DFT results

Compound  Symmetry  Method  Volume [A^3/atom]
MnLiF$_4$  R3  r2SCAN+U  15.6